First-principles data

| formula | symmetry | system | method | result |
|---|---|---|---|---|
| Al | #230 | - | PBE+D3(BJ) | near-Fermi-level density of states (DOS, window half-width ≈ 0.2 eV) 0.733 states/eV per atom |
| SiGe | P63/mmc | - | LAK | near-Fermi-level density of states (DOS, window half-width ≈ 0.2 eV) 0.332 states/eV per atom |
| AsCo2Zn | #225 | - | r²SCAN+rVV10 | near-Fermi-level density of states (DOS, window half-width ≈ 0.2 eV) 0.384 states/eV per atom; ⟨vF⟩ 5.159 10⁵ m/s; spin polarization P close to the Fermi level 1.10 %; largest atomic spin magnetic moment 0.895 Bohr magnetons |
| AgMgZn2 | #225 | P = 4 GPa | DFT-LDA | near-Fermi-level density of states (DOS, window half-width ≈ 0.2 eV) 0.230 states/eV per atom; ⟨vF⟩ 12.73 10⁵ m/s |